Calculated properties

transition-state theory with Eckart tunneling on PBE0-D3(BJ)//ωB97X-D3(BJ) run on gas-phase ligand exchange Rh(C2H4)2Cp + AlCl3 → Rh(C2H4)2Cl + AlCpCl2 (remark: not checked against measurements; in ωB97M-V at 300 °C it's limited by the products' separation, so only an upper bound; a lower saddle may exist) finished: base-10 logarithm of the limiting high-pressure rate constant k_∞ in cm³ molecule⁻¹ s⁻¹ at 100 °C = -26.9, base-10 logarithm of the limiting high-pressure rate constant k_∞ in cm³ molecule⁻¹ s⁻¹ at 200 °C = -22.9, base-10 logarithm of the limiting high-pressure rate constant k_∞ in cm³ molecule⁻¹ s⁻¹ at 300 °C = -20.3, base-10 logarithm of the limiting high-pressure rate constant k_∞ in cm³ molecule⁻¹ s⁻¹ at 400 °C = -18.5
DFT (PBEsol) run on Ni2Al3 (P-3m1), aluminum atoms randomly occupying nickel lattice sites, c = 6.0/100 per lattice site, or 15% relative to Ni sites only finished: smallest nearest-neighbour separation between nickel atoms = 2.64 Å, shortest Ni–Al distance = 2.29 Å, smallest nearest-neighbour separation between aluminum atoms = 2.48 Å
harmonic transition-state theory on rev-vdW-DF2 run on the reaction CH3C(CH3)NC(CH3)(O)O* → CH3C(CH3)NC(CH3)O* + O* on Cu(111) (remark: this method missed its lab check on barriers) finished: log10(k_f/s⁻¹) at 200 °C = 10.2, log10(k_f/s⁻¹) at 300 °C = 10.8, log10(k_f/s⁻¹) at 400 °C = 11.1, lg(k_rev/s⁻¹) at 300 °C, site-normalised, unit coverages = 10.5
DFT (r2SCAN) run on amorphous phase of In-Ga-Zn-O with 2:2:1 cation stoichiometry, O atom (bonded to 1 In, 1 Ga and 1 Zn at 1.80 to 2.08 Å), defect-free quenched configuration #2 (remark: such values missed their lab check; a learned potential made the glass) finished: nuclear quadrupole coupling constant C_Q of ¹⁷O = 5.03 MHz, asymmetry η_Q of the quadrupole coupling tensor = 0.22
r²SCAN+rVV10 run on bare TiN(100) surface, reaction [C6H6N]* + RuCp2 → C5H5* + [C6H6N]Ru(C5H5) (RuCp2 = bis(cyclopentadienyl)ruthenium) at a full inhibitor layer of aniline (bound by aniline → C6H6N* + ½ H2; 4.5 per nm²), 1.78 nm² periodic slab model (remark: not checked against measurements; from a constrained structure, not a true saddle; its electronic state is in doubt) finished: reaction barrier from the adsorbed state = 4.84 eV
DFT (PBEsol) run on perovskite-type SrTiO3 in which zirconium replaces 1 of the titanium atoms in 4 formula units, (001) layer biaxially strained by +2%, P1 space group, pseudocubic a axis no longer than b (remark: not checked against measurements; for one orientation of the dopants; omits the quantum motion that keeps real SrTiO3 non-polar; includes local shifts around the defects) finished: average Ti polar off-centering along a = 0.123 Å, mean Ti polar displacement ⟨u_b⟩ = 0.125 Å, average polar shift of Ti in the c direction = 0.053 Å
r²SCAN+rVV10 on rescaled r²SCAN geometries run on Hf (hafnium metal) (P63/mmc), interstitial hydrogen, additional low-lying site, H in 6-fold Hf coordination, offset by 2.23 Å from the nearest unrelaxed Hf position (remark: not checked against measurements) finished: energy relative to the most stable r2SCAN site (H with 4 Hf neighbors) excluding zero-point energy = 0.08 eV
ωB97M-V//ωB97X-D3(BJ) run on gas-phase dissociative ionization e⁻ + AlMe2(O2CH) → AlMe2 + O2CH⁺ (rearranged) + 2 e⁻ (remark: not checked against measurements) finished: thermodynamic threshold energy at 0 K = 13.59 eV
CCSD(T)//ωB97X-D3(BJ) run on electron-impact fragmentation of CF3COOH gas into the cation CF2C(O)OH⁺ and the atomic anion F⁻, parent molecule: trifluoroacetic acid (remark: not checked against measurements) finished: thermodynamic threshold energy at 0 K = 10.62 eV
PBEsol (partly with r²SCAN force constants) + T-matrix and Boltzmann transport run on beta-gallium sesquioxide, selenium dopant on an oxygen site, 1×10²⁰ cm⁻³ neutral defects on three-coordinate oxygen sites bonded to two octahedral gallium atoms (remark: the same calculation in r2SCAN missed its lab check) finished: average phonon-defect scattering rate at 1.5 THz due to force-constant changes only = 0.86 ns⁻¹, average phonon-defect scattering rate at 2 THz due to force-constant changes only = 4.7 ns⁻¹, average phonon-defect scattering rate at 3 THz due to force-constant changes only = 30 ns⁻¹, average phonon-defect scattering rate at 4 THz due to force-constant changes only = 77 ns⁻¹, average phonon-defect scattering rate at 6 THz due to force-constant changes only = 68 ns⁻¹
rev-vdW-DF2 run on a 3-atom Ti cluster on bare GaAs(110), lowest form found, including any reaction with the surface (remark: the same calculation in r2SCAN+rVV10 missed its lab check; an atom lies within the surface; it reacts with the surface, and a lower structure may well be missing) finished: cluster binding energy per atom vs. separated adatoms on the surface (positive = bound) = 1.00 eV, E_f/atom, referenced to the bulk metal = 0.35 eV, energy released per atom on forming the adsorbed cluster from free gas-phase atoms (positive if exothermic) = 5.03 eV
r²SCAN+rVV10//rev-vdW-DF2 run on ZrI4 (C2/c) (remark: not checked against measurements; has imaginary modes) finished: heat of formation (from solid Zr and I₂ gas) = -1.4 eV atom⁻¹
r²SCAN ΔSCF on r²SCAN+rVV10 geometries run on clean W(110) surface, C atom (in C2H6Al; bonded to 3 H and Al, and to W of the surface) of the adsorbed product of the step AlMe3 → AlMe2* + Me*, surface coverage 0.88 nm⁻² (remark: not checked against measurements; the product may have lower forms) finished: C 1s XPS chemical shift vs. gas-phase Al(CH3)3 (its C bonded to 3 H and Al), corrected by adding the work function of the surface without the adsorbate = -1.11 eV, initial-state part of the C 1s shift (relative to C bonded to 3 H and Al in gaseous AlMe3, after adding the adsorbate-free surface's work function) = 2.01 eV, final-state (screening) part of the C 1s shift (relative to C bonded to 3 H and Al in gaseous AlMe3, after adding the adsorbate-free surface's work function) = -3.12 eV
r²SCAN+rVV10 run on H2O adsorbed on AlN(0001), with NH2 on three in four of the top Al atoms and NH3 on the rest, coverage 1.00 per nm², intact (remark: the slab has an unscreened polarization field) finished: net QTAIM charge of the adsorbate = -0.05 e, adsorbate-induced shift of the vacuum level = 0.15 eV
rev-vdW-DF2 run on elementary step SiI2OCH(CH2N(CH3)2)(CH3)* → SiI2* + dmap* over Si-terminated NiSi2(111), dmap: 1-dimethylamino-2-propoxide (remark: the saddle has no imaginary mode on a rigid slab; a reactant or product has no intact minimum) finished: O-Si bond length in the transition state (breaking bond) = 1.92 Å, net Bader charge on the adsorbate in the activated complex = -0.57 e, ZPE(TS) − ZPE(reactant state) = -0.04 eV
HSE06 on r²SCAN+rVV10 geometries run on polar orthorhombic (Pca21) ZrO2 with Al on 3.12% of the cation sites, Sc on 3.12% of the cation sites and compensating vacancies on 1.56% of the O sites, stress-free, one quasi-random Zr30AlScO63 cell (remark: not checked against measurements) finished: calculated electronic band gap (counting any defect levels) = 5.1 eV